Computed values

S substituting for Br in FrMnBr3 (P63/mmc) (1 in 18) was studied in MS0 (remark: not the ground state), where its total spin moment ms of the cell equals 29 μ_B and its largest on-site spin moment equals 4.530 μ_B. An In dopant on a Pb site in a sheet of PbZnSeTe (1 in 9) was studied in r2SCAN+rVV10, where its total spin moment ms of the cell equals 1 μ_B and its largest on-site spin moment equals 0.126 μ_B. Within DFT-PBEsol, Mg substituting for In (next to 4 Sb) in InAlPSb (R3m) (1 in 8) (remark: doubtful) is found to have a total spin moment ms of the cell of 0.239 μ_B and a largest on-site spin moment of 0.019 μ_B. Within DFT-PBEsol, Zn substituting for Ga in α-Ga2O3 (R-3c) (1 in 16) is found to have a total spin moment ms of the cell of 0.999 μ_B and a largest on-site spin moment of 0.108 μ_B. An As dopant on a Se site in tetragonal Mg2CdZnSe4 (I-42m) (1 in 16) was studied in BLYP (remark: doubtful), where its total spin moment ms of the cell equals 0.333 μ_B and its largest on-site spin moment equals 0.176 μ_B. A neutral missing In atom (site 3 of 3) in monoclinic In4GaAl3P8 (Cm) (32-atom cell) was studied in BEEF-vdW (remark: doubtful: the moment doesn't fit the electron count, so bands are partly filled on this k-mesh), where its total spin moment ms of the cell equals 0.701 μ_B and its largest on-site spin moment equals 0.057 μ_B. A Ga dopant on a Zn site in rhombohedral FeZnO3 (R-3) (1 in 8) was studied in r2SCAN+rVV10, where its total spin moment ms of the cell equals 32.99 μ_B. A neutral missing Nb atom in tetragonal LuSi2NbO8 (I-4) (48-atom cell) was studied in EV93, where its total spin moment ms of the cell equals 5.003 μ_B and its largest on-site spin moment equals 0.434 μ_B.